Task: estimate the r2SCAN+U result for CoGaAlO4 in P41.
Answer: phonon free energy at 50 K 77 meV atom⁻¹, phonon free energy at 100 K 76 meV atom⁻¹, phonon free energy at 200 K 70 meV atom⁻¹, phonon free energy at 298 K 58 meV atom⁻¹, phonon free energy at 600 K -12 meV atom⁻¹ and phonon free energy at 1000 K -161 meV atom⁻¹

Q: What does r2SCAN+U and PBEsol+U give for CaCoN in P4/mmm?
A: The maximum polar-mode LO frequency ωLO is 864 cm⁻¹.

Task: estimate the HSE06 + SOC result for mobile holes (h⁺) in In₄CdP₄Se in R3m, #160.
Answer: Seebeck coefficient at 900 K and a carrier concentration of 1e+18 cm⁻³ 644 μV K⁻¹, Seebeck coefficient at 900 K and a carrier concentration of 1e+19 cm⁻³ 448 μV K⁻¹, Seebeck coefficient at 900 K and a carrier concentration of 1e+20 cm⁻³ 259 μV K⁻¹ and Seebeck coefficient at 900 K and a carrier concentration of 1e+21 cm⁻³ 106 μV K⁻¹

Task: estimate the r2SCAN + SOC result for n-type conduction in U₃BaK₄O₁₂ in Im3̄m, #229 (remark: The undoped crystal's own electrons and holes change the coefficient by 10 μV/K or more up to 10¹⁸ per cm³ at 900 K, and the second set's often at heavier doping and lower temperature too. Those values hang on the gap, and on giving electrons and holes the same relaxation time. r2SCAN usually makes a gap too narrow; The electrons are so heavy that they may hop rather than move in bands, which the calculation assumes).
Answer: Seebeck coefficient at 600 K and a carrier concentration of 1e+18 cm⁻³ -850 μV K⁻¹, Seebeck coefficient at 600 K and a carrier concentration of 1e+19 cm⁻³ -651 μV K⁻¹, Seebeck coefficient at 600 K and a carrier concentration of 1e+20 cm⁻³ -453 μV K⁻¹ and Seebeck coefficient at 600 K and a carrier concentration of 1e+21 cm⁻³ -258 μV K⁻¹

Task: estimate the DFT (r2SCAN) result for RhAlBiO₆ in P3̄1c, #163 (600 K).
Answer: force from third-order IFCs as % of that from second-order IFCs at classical thermal displacements 20, percent 4-phonon contribution to τ⁻¹ of heat-carrying phonons 6 and percentage of κ_lat carried by phonon coherences 8

Task: estimate the r2SCAN+rVV10 and r2SCAN result for In₃AgP₂Se₂ in P4̄m2, #115 (remark: signs depend on the cell's orientation).
Answer: piezoelectric stress coefficient e15 0.18 C/m2 and piezoelectric stress coefficient e31 0.15 C/m2

Q: What does DFT (r2SCAN) give for Rh₃Zr₅ in P6₃/mcm, #193?
A: The electron-phonon coupling strength is 1.24, the Σλ_ν/λ for the three lowest phonon branches (ν = 1–3) is 38 %, the superconducting critical temperature Tc is 7.6 K, the anisotropic superconducting transition temperature is 7.9 K, the McMillan Tc is 7.5 K and the Tc (Allen-Dynes) is 8.2 K.

Task: estimate the DFT (r2SCAN) result for Cu2GeSe3 in Cc.
Answer: phonon free energy at 50 K 27 meV atom⁻¹, phonon free energy at 100 K 22 meV atom⁻¹, phonon free energy at 200 K -1 meV atom⁻¹, phonon free energy at 298 K -34 meV atom⁻¹, phonon free energy at 600 K -180 meV atom⁻¹ and phonon free energy at 1000 K -433 meV atom⁻¹

Task: estimate the DFT (r2SCAN) result for HgB₄O₇ in Pmn2₁, #31 (300 K).
Answer: median speed of heat-carrying phonons along the lowest-κ direction 1.9 km/s and median τ of heat-carrying phonons along the direction of lowest κ 2.3 ps

Q: What does DFT (r2SCAN) give for SnCu₄Mn in F4̄3m, #216?
A: The phonon free energy at 50 K is 27 meV atom⁻¹, the phonon free energy at 100 K is 23 meV atom⁻¹, the phonon free energy at 200 K is 1 meV atom⁻¹, the phonon free energy at 298 K is -31 meV atom⁻¹, the phonon free energy at 600 K is -174 meV atom⁻¹ and the phonon free energy at 1000 K is -423 meV atom⁻¹.

Q: What does r2SCAN + SOC give for n-type conduction in MgCu₂SiSeS₃ in Cm, #8?
A: The (PF/τ)_max (300 K) is 13 ×10¹⁰ W/(m K² s), the (PF/τ)_max (600 K) is 39 ×10¹⁰ W/(m K² s) and the (PF/τ)_max (900 K) is 63 ×10¹⁰ W/(m K² s).

Q: What does r2SCAN + SOC give for n-type conduction in Ga₅P₃Se₃ in Pmm2, #25?
A: The Seebeck coefficient at 300 K and a carrier concentration of 1e+18 cm⁻³ is -315 μV K⁻¹, the Seebeck coefficient at 300 K and a carrier concentration of 1e+19 cm⁻³ is -141 μV K⁻¹, the Seebeck coefficient at 300 K and a carrier concentration of 1e+20 cm⁻³ is -70 μV K⁻¹ and the Seebeck coefficient at 300 K and a carrier concentration of 1e+21 cm⁻³ is -44 μV K⁻¹.